Simulation summary

Q: What does r²SCAN+D3(BJ) give for trigonal Zr3SeTe5 [#156]?
A: The electronic density of states near the Fermi level (within about 0.2 eV) is 0.204 states/eV per atom.